First-principles data

crystal  system  functional  remark  result
Ru(0001) with one hcp-bound O atom per four top-layer Ru atoms (2×2 periodicity)  C atom (bonded to 3 H and N; 1.9 Å above the adsorbate-free surface's top heavy atom; one of 7 alike) of intact adsorbed Sn(NMe2)4, θ = 0.99 nm⁻²  r²SCAN ΔSCF on r²SCAN+rVV10 geometries  not checked against measurements; at best metastable, as a reacted form is lower; a bond of the surface opens  core-level C 1s binding-energy shift (relative to C bonded to 3 H and N in gaseous Sn(NMe2)4, after adding the adsorbate-free surface's work function) -1.37 eV; initial-state part of the C 1s shift (relative to C bonded to 3 H and N in gaseous Sn(NMe2)4, after adding the adsorbate-free surface's work function) 0.77 eV; final-state (screening) part of the C 1s shift (relative to C bonded to 3 H and N in gaseous Sn(NMe2)4, after adding the adsorbate-free surface's work function) -2.14 eV
amorphous HfO2 with 6.7 OH per nm²  C atom (bonded to 3 H and Si; one of 3 alike) of intact adsorbed SiMe3(OMe), coverage 0.84 per nm²  r²SCAN ΔSCF on r²SCAN+rVV10 geometries  not checked against measurements; one small patch, and a learned potential made the glass  core-level C 1s binding-energy shift (relative to C bonded to 3 H and Si in gaseous SiMe3(OMe)) -0.78 eV; initial-state part of the C 1s shift (relative to C bonded to 3 H and Si in gaseous SiMe3(OMe)) 0.34 eV; final-state (screening) part of the C 1s shift (relative to C bonded to 3 H and Si in gaseous SiMe3(OMe)) -1.12 eV
pristine Mo(110)  C atom (in C2H6In; bonded to 3 H and In) of the adsorbed product of the step InMe3 → InMe2* + Me*, θ = 0.89 nm⁻²  PBEsol ΔSCF on r²SCAN+rVV10 geometries  not checked against measurements; the product may have lower forms; a charge-transfer final state, so the main line may lie higher  core-level C 1s binding-energy shift (relative to C bonded to 3 H and In in gaseous InMe3, after adding the adsorbate-free surface's work function) -0.98 eV
a-Si3N4 surface at coverages of 4.3 nm⁻² for NH2 and 4.3 nm⁻² for NH  C atom (bonded to 3 H and Al; one of 3 alike) of intact adsorbed AlMe3, θ = 0.86 nm⁻²  PBEsol ΔSCF on r²SCAN+rVV10 geometries  not checked against measurements; one small patch, and a learned potential made the glass; the surface is metastable, as it has a lower form  core-level C 1s binding-energy shift (relative to C bonded to 3 H and Al in gaseous AlMe3) -2.47 eV
hydroxyl-terminated α-Al2O3(0001) at a bridging OH coverage of 15.3 nm⁻²  C atom (in C9H24HfN3; bonded to 3 H and N; one of 3 alike) of the adsorbed product of the step O-H* + Hf(NEtMe)4 → O-Hf(NEtMe)3* + HNEtMe, θ = 0.73 nm⁻²  PBEsol ΔSCF on r²SCAN+rVV10 geometries  not checked against measurements; the product may have lower forms  core-level C 1s binding-energy shift (relative to C bonded to 3 H and N in gaseous Hf(NEtMe)4) -1.45 eV
bare Si(100) p(2×2) surface with tilted dimers  C atom (in CH3; bonded to 3 H, and to Si of the surface) of reacted BMe3 (split into C2H6B (on Si) and CH3 (on Si)), θ = 0.85 nm⁻²  HSE06 ΔSCF on r²SCAN+rVV10 geometries  not checked against measurements; other products may be lower  core-level C 1s binding-energy shift (relative to C bonded to 3 H and B in gaseous BMe3) -1.03 eV
dried non-crystalline SiO2 with strained, surface-exposed Si and free OH at an areal density of 1.4 nm⁻²  C atom (bonded to H and 2 C; one of 4 alike) of intact adsorbed benzotriazole, θ = 0.69 nm⁻²  HSE06 ΔSCF on r²SCAN+rVV10 geometries  not checked against measurements; one small patch, and a learned potential made the glass; the surface is metastable, as it has a lower form  core-level C 1s binding-energy shift (relative to C bonded to H and 2 C in gaseous benzotriazole, 1.38 and 1.40 Å from its heavy neighbours) 0.82 eV
(0001) face of wurtzite-structure ZnO after hydroxylation, carrying 5.6 OH bridges per nm²  C atom (bonded to N and 2 C) of intact adsorbed aniline, θ = 0.92 nm⁻²  PBEsol ΔSCF on r²SCAN+rVV10 geometries  not checked against measurements; the slab has an unscreened polarization field; a bond of the surface opens  core-level C 1s binding-energy shift (relative to C bonded to N and 2 C in gaseous aniline) -1.69 eV
clean RuAl(110)  C atom (bonded to H and 2 C, and to 2 Ru of the surface; one of 2 alike) of intact adsorbed CoCp2, θ = 1.00 nm⁻²  RPBE ΔSCF on r²SCAN+rVV10 geometries  not checked against measurements; partly dissociated, with a bond stretched by over 18%; at best metastable, as a reacted form is lower  core-level C 1s binding-energy shift (relative to C bonded to 4 H in gaseous CH4, after adding the adsorbate-free surface's work function) -1.54 eV
pristine Cu(111)  C atom (bonded to H and 2 C, and to Cu of the surface) of intact adsorbed hexafluoroacetylacetone (enol), θ = 1.14 nm⁻²  RPBE ΔSCF on r²SCAN+rVV10 geometries  not checked against measurements  core-level C 1s binding-energy shift (relative to C bonded to H and 2 C in gaseous Hhfac, after adding the adsorbate-free surface's work function) -2.76 eV
bare (001) surface of C54-TiSi2  C atom (bonded to 3 H and C) of intact adsorbed BuSH, θ = 0.64 nm⁻²  r²SCAN ΔSCF on r²SCAN+rVV10 geometries  not checked against measurements; the thin slab distorts; the surface is metastable, as it has a lower form  core-level C 1s binding-energy shift (relative to C bonded to 3 H and C in gaseous BuSH, after adding the adsorbate-free surface's work function) -1.41 eV; initial-state part of the C 1s shift (relative to C bonded to 3 H and C in gaseous BuSH, after adding the adsorbate-free surface's work function) 0.97 eV; final-state (screening) part of the C 1s shift (relative to C bonded to 3 H and C in gaseous BuSH, after adding the adsorbate-free surface's work function) -2.38 eV
Ir(111), with a quarter layer of O in fcc hollows (2×2)  C atom (bonded to 3 H and C; one of 2 alike) of intact adsorbed AlMe2(OiPr), coverage 0.98 per nm²  r²SCAN ΔSCF on r²SCAN+rVV10 geometries  not checked against measurements; at best metastable, as a reacted form is lower  core-level C 1s binding-energy shift (relative to C bonded to 3 H and C in gaseous AlMe2(OiPr), after adding the adsorbate-free surface's work function) -0.81 eV; initial-state part of the C 1s shift (relative to C bonded to 3 H and C in gaseous AlMe2(OiPr), after adding the adsorbate-free surface's work function) 0.80 eV; final-state (screening) part of the C 1s shift (relative to C bonded to 3 H and C in gaseous AlMe2(OiPr), after adding the adsorbate-free surface's work function) -1.61 eV
bare Pnma-NiSi(010) (shortest cell edge along b)  C atom (bonded to 3 H and Si; one of 3 alike) of intact adsorbed SiHMe3, θ = 0.89 nm⁻²  PBEsol ΔSCF on r²SCAN+rVV10 geometries  not checked against measurements; the thin slab distorts; the surface is metastable, as it has a lower form; the hole is probably overscreened in this small cell  core-level C 1s binding-energy shift (relative to C bonded to 3 H and Si in gaseous SiHMe3, after adding the adsorbate-free surface's work function) -0.76 eV
clean a-InGaZnO4 slab  C atom (bonded to 3 H and Al; C-Al 2.03 Å) of intact adsorbed AlMe3, θ = 0.86 nm⁻²  HSE06 ΔSCF on r²SCAN+rVV10 geometries  not checked against measurements; one small patch, and a learned potential made the glass; at best metastable, as a reacted form is lower  core-level C 1s binding-energy shift (relative to C bonded to 3 H and Al in gaseous AlMe3) 0.21 eV
bare Co(0001)  C atom (in C2H5; bonded to 2 H and C, and to 3 Co of the surface) of reacted GaEt3 (split into C4H10Ga (on Co) and C2H5 (on Co)), coverage 1.19 per nm²  RPBE ΔSCF on r²SCAN+rVV10 geometries  not checked against measurements; other products may be lower  core-level C 1s binding-energy shift (relative to C bonded to 2 H, C and Ga in gaseous GaEt3, after adding the adsorbate-free surface's work function) -0.63 eV
hydroxylated monoclinic ZrO2(-111) surface (4.5 bridging OH/nm²)  C atom (in C2H3O2; bonded to 3 H and C) of reacted acetic acid (split into C2H3O2 (on Zr) and H (on O)), θ = 0.75 nm⁻²  PBEsol ΔSCF on r²SCAN+rVV10 geometries  not checked against measurements; other products may be lower  core-level C 1s binding-energy shift (relative to C bonded to 3 H and C in gaseous AcOH) -1.53 eV
4H-SiC/SiO2 heterostructure formed on the polar faces (model no. 2)  C atom (bonded to 3 Si at 1.78 to 1.79 Å; 0.0 Å from the defect's centre; 0.8 Å into the 4H-SiC from the interface at the C face (000-1) of 4H-SiC) at a C dangling bond (backed by three Si) (charge -1; 0.8 Å into the 4H-SiC from the interface at the C face (000-1) of 4H-SiC) in a stack  PBEsol ΔSCF on HSE06 geometries  atoms' shifts narrowly missed their lab check; one small model of the interface  core-level C 1s binding-energy shift (relative to the mean line inside the 4H-SiC without the defect) -2.03 eV; initial-state part of the C 1s shift (relative to the mean line inside the 4H-SiC without the defect) -1.98 eV; final-state (screening) part of the C 1s shift (relative to the mean line inside the 4H-SiC without the defect) -0.05 eV
pristine W(110)  C atom (in C4H10Ga; bonded to 2 H, C and Ga) of reacted GaEt3 (split into C4H10Ga (on W) and C2H5 (on W)), θ = 0.88 nm⁻²  r²SCAN ΔSCF on r²SCAN+rVV10 geometries  not checked against measurements; other products may be lower  core-level C 1s binding-energy shift (relative to C bonded to 2 H, C and Ga in gaseous GaEt3, after adding the adsorbate-free surface's work function) -0.95 eV; initial-state part of the C 1s shift (relative to C bonded to 2 H, C and Ga in gaseous GaEt3, after adding the adsorbate-free surface's work function) 1.26 eV; final-state (screening) part of the C 1s shift (relative to C bonded to 2 H, C and Ga in gaseous GaEt3, after adding the adsorbate-free surface's work function) -2.21 eV